Calculated properties

With DD-r2SCANH with spin-orbit coupling, we obtain for BaGeCl4 (No. 4) a calculated electronic band gap of 5.73 eV.

Calculations on GaAlSeS2 (No. 164) with DFT-HSE06 yield a calculated electronic band gap of 2.66 eV.

With DFT-HSE06, we obtain for CsCaZrF7 (No. 63) a calculated electronic band gap of 8.41 eV.

With DFT-r2SCAN, we obtain for Na6Li14Si5O20 (No. 1) a calculated electronic band gap of 4.17 eV.

With DFT-HSE06, we obtain for NdLuO2Se (No. 58) (remark: 4f levels left out) a calculated electronic band gap of 2.94 eV.

Calculations on elpasolite Cs2NaInF6 with DFT-r2SCAN yield a calculated electronic band gap of 6.51 eV.

With DFT-HSE06, we obtain for KAs4O6I (No. 191) a calculated electronic band gap of 3.60 eV.

With DFT-r2SCAN, we obtain for CoBe3Al2 (No. 53) a calculated electronic band gap of 0.00 eV.